First-principles data

Compound & Space group & System & Theory & Anisotropic T$_c$ at a doping of 0.05 electrons per atom (r2SCAN) [K] & Electron-phonon coupling strength calculated with r2SCAN for 0.05 added electrons per atom & Allen-Dynes logarithmic average frequency ω$_{ln}$ for n-type doping of 0.05 carriers per atom, calculated with r2SCAN [meV] \\
\hline
orthorhombic NaMg$_5$CdInO$_8$ & Immm & carriers: electrons, per-atom: 0.05 & r²SCAN & 15.7 & 0.97 & 20.1 \\
Na2CaTa2Nb2O8 & Amm2 & carriers: electrons, per-atom: 0.05 & r²SCAN & 11.8 & 1.01 & 14.2 \\